Calculated properties

Calculations on hexagonal Na3Sr3GaP4 (#186) with BSE on r²SCAN yield a P K-edge XLD of 0.08 Mb and a BSE core-exciton binding energy of the first P K-edge peak of -1.8 eV.
Calculations on monoclinic Ag3In(PO4)2 (#12) with BSE on r²SCAN yield a P K-edge XLD of 0.51 Mb and a BSE core-exciton binding energy of the first P K-edge peak of -3.5 eV.
With BSE on r²SCAN, we obtain for triclinic Na3MgHP2O8 (#2) a P K-edge XLD of 0.63 Mb and a BSE core-exciton binding energy of the first P K-edge peak of 0.8 eV.
Calculations on CaH2P2O7 (C2/c) with BSE on r²SCAN yield a P K-edge XLD of 0.53 Mb and a BSE core-exciton binding energy of the first P K-edge peak of 1.7 eV.